Compound	Space group	System	expt.	Method	Remark	Electron affinity [eV]
zinc(II) sulfide(11-20) slab	R3m, No. 160	7.7 Å film	ZnS (phase not stated): electron affinity = 3.82 eV (300 K)	PBE	-	3.64
tin(II) fluoride(001) slab	P4₁2₁2, No. 92	19.3 Å film	-	PBE0@PBE	-	2.00
magnesium metatitanate	-	film, in (0001) orientation,, about 9 Å thick	-	HSE06	-	1.53
4H-carborundum(10-10) slab	-	5.3 Å film, hydrogen-capped	-	PBE+D3	-	1.94
ScAlN2	R-3m	(11-20) surface, 4.5 Å film	-	PBEsol	-	3.47
cadmium(II) chloride	-	two-dimensional crystal	-	r2SCAN	-	3.73
K6Cl5Br	P2/m	(110) surface, 7.9 Å film	-	PBE	-	1.94
Cs₂PtCl₃I₃(11-20) slab	R3m, No. 160	8.0 Å film	-	PBE	-	4.57
Te2Se	C2	(100) surface, 10.8 Å film	-	HSE03	-	4.05
ordered Mg₀.₂Hg₀.₈Te(100) slab	I-4m2, No. 119	6.9 Å film	-	PBEsol	-	4.15
zinc blende magnesium telluride(110) slab	-	16.1 Å film	-	PBE+D3	-	2.91
InN	F-43m	(110) surface, 16.1 Å film	InN (P63mc): electron affinity = 5.8 eV (approximate)	r2SCAN	-	4.90
antifluorite dimagnesium stannide(110) slab	Fm-3m, No. 225	11.9 Å film	-	r2SCAN	-	3.74
wurtzite aluminium phosphide(10-10) slab	P6₃mc, No. 186	10.0 Å film	-	r2SCAN	-	3.74
tantalum(V) oxide(010) slab	Cmmm, No. 65	19.4 Å film	Ta2O5 (phase not stated): electron affinity = 3.3 eV	PBE	-	4.57
B₂NP(11-20) slab	P3m1, No. 156	5.8 Å film	-	revPBE	-	4.20
TaNbP2	Pc	(010) surface, 14.1 Å film	-	HSE06	doubtful: the step to a band edge, which was taken from another method's bands, may not hold here	3.60
In₂AlAsSb₂(11-20) slab	P3m1, No. 156	4.5 Å film	-	PBEsol	-	3.57
ordered Mg₀.₅Zn₀.₅O(11-20) slab	R-3m, No. 166	7.6 Å film	-	PBE+D3(BJ)	-	3.82
Sc3C2F	P-3m1	(11-20) surface, 9.9 Å film	-	HSE06	-	2.32
GaAlPSb(11-20) slab	R3m, No. 160	6.3 Å film	-	r2SCAN	-	4.87
W₄S₃O₅	Cm, No. 8	two-dimensional crystal, 2 layers	-	optB88-vdW	doubtful	4.00
indium zinc sulfide	-	V_Zn⁰ in a sheet, 28-atom cell	-	HSEsol	doubtful	7.28
beta-trisilicon tetranitride(0001) slab	P6₃/m, No. 176	7.3 Å film	Si3N4 (amorphous): electron affinity = 2 eV	PBE0@PBE	-	3.05
molybdic oxide-II	P2₁/m, No. 11	two-dimensional crystal, 2 layers	MoO3 (Pnma): electron affinity = 6.4 eV	r²SCAN+rVV10	-	6.60
berndtite (tin(IV) sulfide)	P-3m1, No. 164	two-dimensional crystal, 3 layers	SnS2 (P-3m1): electron affinity = 4.2 eV	PBE+D3(BJ)	-	5.21
lanthanum lutetium oxide(001) slab	P2₁/m, No. 11	13.3 Å film	-	PBE+D4	-	1.21
antimony tritelluride	-	two-dimensional crystal	-	PBEsol	-	4.13
dizinc stannate(010) slab	Pbam, No. 55	9.7 Å film	Zn2SnO4 (Fd-3m): electron affinity = 4.1 eV	HSE06@PBE	-	4.33
alpha′-gallium sesquisulfide(010) slab	Cc, No. 9	13.1 Å film	-	PBE	-	4.44
MgZn2S3	Cc	(010) surface, 17.2 Å film	-	PBEsol	-	3.01
hafnium dioxide(100) slab	Pca2₁, No. 29	5.2 Å film	HfO2 (phase not stated): electron affinity = 2.5 eV	rVV10	-	3.58